Computed values

Q: What does r2SCAN give for the (11-20) surface of LiCaGaF6 (space group P312) (7.6 Å film)?
A: The valence band maximum below the vacuum level is 8.80 eV.

Q: What does r2SCAN+D3(BJ) give for a vanadium-for-Nb substitution in Ga2Nb3C (space group P4132) (on 1 of 12 sublattice sites)?
A: The substitutional energy is 0.32 eV.

Task: estimate the PBEsol result for GaAl3Mn3YO12 (space group R-3) (remark: not the ground state).
Answer: magnetic moment 0.60 Bohr magnetons per atom

Task: estimate the LDA result for neutral antisite Sb on the Ga sublattice (Sb(Ga)) in Al3GaSb4 (space group I-42m) (32 atoms per supercell, pure elements as reference) (remark: doubtful: it includes the strain energy of another functional's geometry).
Answer: E_form 1.33 eV